Simulation summary

We ran r²SCAN on SrMnTeO₆ (P312, No. 149) and found that its cell volume per atom is 13.5 Å3/atom.

When Mg₂Mo₄NiRh₅ (I4/mmm, No. 139) is calculated with PET-OMat-S (machine-learned potential), the cell volume per atom is 14.7 Å3/atom.